{"compound": "a free-standing (111) film of 5 cation layers cut from polar orthorhombic (Pca21) HfO2", "system": "polar axis c, with 3 H2O taken up on each face and 1 × (H⁺ taken off on the positive face and H⁺ added on the negative face) per 45 Å² cell", "method": "r2SCAN+rVV10", "remark": "not checked against measurements", "mean bond length of O bound to 3 cations (at the polarization's negative face) [Å]": 2.12, "mean Bader charge of O bound to 3 cations (at the polarization's negative face) [e]": -1.33, "mean bond length of O bound to 4 cations (at the polarization's negative face) [Å]": 2.16, "mean Bader charge of O bound to 4 cations (at the polarization's negative face) [e]": -1.34, "mean bond length of OH bound to 1 cation (at the polarization's negative face) [Å]": 2.15, "mean Bader charge of OH bound to 1 cation (at the polarization's negative face) [e]": -0.70}
{"compound": "vacuum-separated ZrO2 (110) slab containing 8 cation planes and constructed from the non-centrosymmetric orthorhombic structure (space group Pca2_1)", "system": "top and bottom surfaces each with 3 adsorbed H2O per 37 Å² cell, polar direction c", "method": "r2SCAN+rVV10", "remark": "not checked against measurements", "mean bond length of O bound to 3 cations (at the surface) [Å]": 2.10, "mean Bader charge of O bound to 3 cations (at the surface) [e]": -1.32, "mean bond length of OH bound to 1 cation (at the surface) [Å]": 2.11, "mean Bader charge of OH bound to 1 cation (at the surface) [e]": -0.69, "mean bond length of OH bound to 2 cations (at the surface) [Å]": 2.18, "mean Bader charge of OH bound to 2 cations (at the surface) [e]": -0.70}
{"compound": "vacuum-separated Hf0.5Zr0.5O2 (100) slab containing 6 cation planes and constructed from the non-centrosymmetric orthorhombic structure (space group Pca2_1)", "system": "P ∥ c, alternating Hf/Zr planes, 3 H2O(ads)/26 Å² on each face", "method": "r2SCAN+rVV10", "remark": "not checked against measurements", "mean bond length of O bound to 3 cations (at the polarization's negative face) [Å]": 2.13, "mean Bader charge of O bound to 3 cations (at the polarization's negative face) [e]": -1.33, "mean bond length of OH bound to 1 cation (at the polarization's negative face) [Å]": 2.12, "mean Bader charge of OH bound to 1 cation (at the polarization's negative face) [e]": -0.68, "mean bond length of OH bound to 2 cations (at the polarization's negative face) [Å]": 2.15, "mean Bader charge of OH bound to 2 cations (at the polarization's negative face) [e]": -0.67}